| Formula | Symmetry | Case | Method | Mean atomic volume [Å^3/atom] |
|---|---|---|---|---|
| CoCuIn2 | P-6m2 | under 6 GPa | DFT (PBEsol) | 15 |